Compound, Space group, System, Method, Remark, Result
amorphous In-Ga-Zn oxide (In:Ga:Zn = 1:3:2), -, "In atom (bonded to 5 O; to 6 O without the defect; 2.69 Å from the defect) at an O vacancy (charge 0; the missing O was bonded to 1 In, 1 Ga and 2 Zn; nearest metals Ga at 1.5 Å, Zn at 1.5 Å, Zn at 2.3 Å, In at 2.7 Å and Ga at 3.4 Å)", DFT-r2SCAN, "such values missed their lab check, which had only other elements; a learned potential made the glass", quadrupole coupling C_Q of ¹¹⁵In 311 MHz; field-gradient asymmetry η 0.53
GaAs, -, "H dopant on an As site, charge -2, H relaxed off the site, like an interstitial beside a vacancy", DFT-HSE06, "from a small supercell, whose images affect the defect strongly; rough, as an atom is too loosely held to be harmonic", stretching force constant between H and Ga (the nearest Ga among the neighbors of H and of its starting site) 8.4 eV/Å²; stretching force constant between H and Ga (the 2nd nearest Ga among the neighbors of H and of its starting site) 0.5 eV/Å²; stretching force constant between H and Ga (the 3rd to 4th nearest Ga among the neighbors of H and of its starting site) 0.2 eV/Å²; stretching force constant between H and As (the 2 nearest As among the neighbors of H and of its starting site) 0.8 eV/Å²
reaction MoH2Cp2(g) + 7 SiHCl3(g) → MoSi2(s) + 5 SiCl4(g) + 5 C2H2(g) + 4 H2(g) + HCl(g), -, -, ωB97M(2) with measured sublimation enthalpies and rev-vdW-DF2's formation energy of the solid, the same calculation in ωB97M-V missed its lab check, reaction enthalpy at 298 K 8.87 eV
L12 LaSn3, -, "(001) top surface, current in that plane and perpendicular to [100], single crystal with fully diffuse surfaces", r²SCAN + a Boltzmann size-effect model, not checked against measurements; its bulk resistivity comes from a calculation that missed its lab check; the lattice has imaginary phonons at 295 K in one or more functionals, thin-film resistivity at 295 K (5 nm thick) 37.0 μΩ cm; thin-film resistivity at 295 K (10 nm thick) 31.7 μΩ cm; thin-film resistivity at 295 K (20 nm thick) 29.1 μΩ cm
gaseous SeOCl, -, name: chlorooxoselenium, r²SCAN-D4//ωB97X-D3(BJ), not checked against measurements, vertical ionization energy 9.62 eV; adiabatic ionization energy 9.57 eV; vertical electron affinity 1.60 eV
interstitial H near the Si(110)/SiO2 interface, -, "0.0 Å into the Si from interface 2, bonded to 1 O at charge +1, bonded to 1 Si at charge -1", DFT-r2SCAN, one site in one model; its depth differs with its charge; the same calculation in HSE06 missed its lab check, effective correlation energy U (charge 0) -0.34 eV
CH3C(O)CHCC adsorbed on Si-terminated CoSi2(111), -, -, rev-vdW-DF2, the surface itself rearranges, shortest bond from adsorbate C to surface Si 1.84 Å; shortest bond from adsorbate C to surface Co 1.98 Å; shortest bond from adsorbate O to surface Si 1.70 Å; longest C-C bond length within the adsorbate 1.49 Å; C-O bond length within the adsorbate 1.36 Å
Ir(111) with a quarter monolayer of O adsorbed at fcc hollows in a (2×2) pattern, -, "surface Ir atom (bonded to H and 9 Ir; 1.2 Å below the adsorbate-free surface's top heavy atom) beside intact adsorbed SiH(NMe2)3, coverage 0.98 per nm²", r²SCAN on r²SCAN+rVV10 geometries, "at best metastable, as a reacted form is lower", "Bader charge of Ir (ground state) -0.01 e; Bader charge of Ir (with the core hole, counting its charge) -0.17 e"
alpha-Al2O3, R-3c, "N on O's site next to N on O's site, charge +2, spin 1, about C1 symmetry, nucleus: Al with 5 O at 1.85 to 1.97 Å and 1 N at 2.01 Å, 2.79 Å from the atom with the most spin", DFT-HSE06, the isotropic part lacks core polarization, isotropic ²⁷Al hyperfine coupling a 27.8 MHz; axial ²⁷Al hyperfine coupling b (A∥ = a + 2b) 4.16 MHz
otherwise H-covered 3C-SiC(001)-2×1, -, "band of the Si-C stretch of CH bonded to C and Si (mixed with the motion of the slab's own bonds; 2 modes per cell) at the reacting site after the step C2H2(g) → C2H2* (at the two atoms of one dimer (bare Si and bare Si)), 1.5 nm² cell", r²SCAN+rVV10, "the product may have lower forms; less sure, as it couples to atoms that were held", harmonic wavenumber (intensity-weighted mean) 724 cm-1; harmonic wavenumber with D in place of H 692 cm-1
gas-phase EI fragmentation pathway Mo(CO)6 + e⁻ → [Mo(CO)5]⁺ + CO + 2e⁻, -, -, B2GP-PLYP-D3(BJ)//ωB97X-D3(BJ), not checked against measurements, thermochemical threshold energy at 0 K 10.17 eV
amorphous-phase InGaZnO4, -, "Ga atom (bonded to 4 O; 3.30 Å from the defect) at an O vacancy (charge +2; the missing O was bonded to 2 In and 1 Ga; nearest metals Ga at 2.1 Å, In at 2.5 Å, In at 2.5 Å, Ga at 2.6 Å and Ga at 3.3 Å)", DFT-r2SCAN, "not checked against measurements; a learned potential made the glass; without the cell's charged background, about 0.2 eV higher per unit of positive charge; with the core hole its sign may differ", initial-state Ga 1s binding-energy shift (relative to its element's mean in the defect-free film) 0.16 eV; initial-state Ga 1s binding-energy shift (relative to the same atom without the defect) 0.08 eV